Simulation summary

| Crystal | Functional | Remark | Energy of the segregated solute minus that at its most stable site in bulk Rh [eV] |
|---|---|---|---|
| GB diffusion of Ru in the Σ5 (310)[001] symmetric tilt GB of fcc Rh | r2SCAN meta-GGA | this method missed its lab check; not relaxed in its magnetic state | -0.09 |